Simulation summary

| Formula | Symmetry | Case | Method | Remark | Result | observed |
|---|---|---|---|---|---|---|
| GaTe | - | sheet | HSE03 | - | valence band maximum below the vacuum level 5.62 eV | - |
| IrRu3 | Imm2 | (1 0 0)-oriented surface, thickness t = 5.4 Å | PBEsol | - | specific surface energy 3.81 J/m^2 | - |
| zinc-blende SiGe | F-43m | (110) surface, 4.0 Å film, hydrogen-capped | optB86b-vdW | - | valence band maximum below the vacuum level 5.17 eV | - |
| PtTiS2Se2 | P-3m1 | substitutional vanadium on the Ti site, sublattice concentration 1/4 | rev-vdW-DF2 | - | length of lattice vector a 3.583 Å; lattice constant c 10.79 Å; average bond length at the dopant site (6 nearest neighbors) 2.450 Å; atomic volume change ΔΩ/Ω0 -1.592 % | - |
| Al2InSc2N5 | R3m | substitutional Zn on the Al site (Zn(Al)) (site 2 of 2), sublattice concentration 1/8 | AM05 | - | net magnetic moment of the simulation cell (spin only) 0.934 μB; maximum local spin moment 0.147 μB | - |
| L12 NiFe3 | - | (1 1 1)-oriented surface, thickness t = 8.0 Å | vdW-DF | doubtful: it includes the strain energy of another functional's geometry | specific surface energy 1.95 J/m^2 | - |
| AlInPSb | R3m | neutral Al on the In site (Al(In)), 28-atom supercell | PBE | - | N(E) within ~0.4 eV of EF 0.079 states/eV per atom | - |
| GaSe | P6_3/mmc | - | PBE | - | formation energy per atom -0.38 eV atom⁻¹ | GaSe (phase not stated): formation enthalpy -146.4 kJ/mol (298 K) |
| Ti2TaBa3O9 | P2/m | substitutional Bi on the Ti site (Bi(Ti)), sublattice concentration 1/4 | PBEsol | doubtful | N(E) within ~0.4 eV of EF 0.152 states/eV per atom | - |
| Mo2WGe6 | C222 | neutral Mo on the Ge site (Mo(Ge)) (next to 5 Ge, 2 Mo and 3 W), 36-atom supercell | PBE | - | net magnetic moment of the simulation cell (spin only) 0.008 μB; maximum local spin moment 0.003 μB | - |
| TiSnSe4 | P2/m | sheet, 2 layers | PBE+D3(BJ) | - | N(E) within ~0.2 eV of EF 0.223 states/eV per atom | - |
| Ge3As4 | P-43m | - | PET-OMAD-S (machine-learned potential) | - | formation energy per atom 0.01 eV atom⁻¹ | - |
| Zn2PI | P3m1 | (11-20) surface, 4.0 Å film | HSE06@PBE | - | computed energy gap 3.71 eV | - |
| BiCdCaF | P4/nmm | substitutional Se on the Bi site (Se(Bi)), sublattice concentration 1/8 | PBEsol | - | substitutional energy -1.17 eV | - |
| NbTaC2 | C2/m | - | PET-OMat-S (machine-learned potential) | - | volume 11.3 Å^3/atom | - |
| Al3GaAs3Sb | R3m | neutral As on the Ga site (As(Ga)), 32-atom supercell | RPBE | - | computed widest band gap in the vicinity of the Fermi level 0.379 eV; computed energy gap between occupied and unoccupied states 0.379 eV | - |
| Bi4O4Cl3Br | Amm2 | neutral Bi vacancy defect (v(Bi)) (site 2 of 3), 24-site supercell, all Δμ = 0 relative to the elemental phases | LDA | doubtful: it includes the strain energy of another functional's geometry | E_f 8.09 eV | - |
| NiPdSi2 | P2_1/m | neutral Ni self-interstitial (Ni(i)), 32-site supercell, all Δμ = 0 relative to the elemental phases | PET-OMat-S (machine-learned potential) | - | E_f -0.07 eV | - |
| AlAg | R-3m | (11-20)-oriented surface, thickness t = 8.8 Å | PBE | doubtful: it includes the strain energy of another functional's geometry | specific surface energy 0.81 J/m^2 | - |
| Al4CuIr | I422 | - | MACE-MPA-0 (machine-learned potential) | - | lowest zone-center optical phonon frequency (negative if imaginary) 133.0 cm⁻¹ | - |
| Zn5STe4 | R3m | substitutional Ga on the Zn site (Ga(Zn)) (site 2 of 5), sublattice concentration 1/20 | r²SCAN | - | length of lattice vector a 4.254 Å; lattice constant c 51.52 Å; average bond length at the dopant site (4 nearest neighbors) 2.668 Å; atomic volume change ΔΩ/Ω0 0.774 % | - |
| Zr2HfN3 | I4/mmm | (1 1 0)-oriented surface, thickness t = 9.1 Å | r²SCAN | doubtful: it includes the strain energy of another functional's geometry | specific surface energy 1.62 J/m^2 | - |
| CrSr3N3 | P6_3/m | (0001)-oriented surface, thickness t = 7.8 Å | PET-OMat-S (machine-learned potential) | - | specific surface energy 0.47 J/m^2 | - |
| fluorite-type SrCl2 | - | substitutional S on the Cl site (S(Cl)), sublattice concentration 1/16 | MACE-MPA-0+D3(BJ) (machine-learned potential) | - | substitutional energy 3.16 eV | - |